Mg3Cd2HgS6 (P3m1)
functional: vdW-DF
theoretical band gap: 1.38 eV

CsAg2Cl3 (Immm)
functional: PBEsol
static dielectric constant: 9.3

MgVBr4 (P2/m)
functional: LDA
magnetic moment: 0.50 μB/atom

Rb2NaTa3O9 (P-3m1)
functional: r2SCAN
volume: 12.8 Å³/atom

K2Li4BiSb (Pmm2), -2.25% uniaxial strain along [001]
functional: r2SCAN
remark: without LO-TO splitting
highest zone-center phonon: 392 cm-1

ZrV2S4Se2 (P-3m1), -2.25% isotropic strain within the (0001) plane
functional: rVV10+SOC
density of states within about 0.2 eV of the Fermi level: 0.375 states/eV per atom
largest spin moment on one atom: 1.063 μB
largest orbital moment on one atom, in size: 0.010 μB

Mg3GeN3 (R-3)
functional: PET-MAD-S 1.6 (machine-learned potential)
remark: without LO-TO splitting
highest zone-center phonon: 785 cm-1

In2Mg (C2/m)
functional: PBEsol
formation energy: -0.07 eV/atom

WRuCo2 (P4/mmm)
functional: optB88-vdW
density of states within about 0.2 eV of the Fermi level: 0.864 states/eV per atom
mean Fermi velocity: 3.048 10⁵ m/s

W2VSi6 (Fmmm)
functional: r²SCAN+SOC
volume: 13.2 Å³/atom

Pt4Mg3In5 (P-43m)
functional: r2SCAN
volume: 21.3 Å³/atom

TaAuPtNi (I-4m2)
functional: LDA
remark: doubtful: it includes the strain energy of another functional's geometry
formation energy: -0.33 eV/atom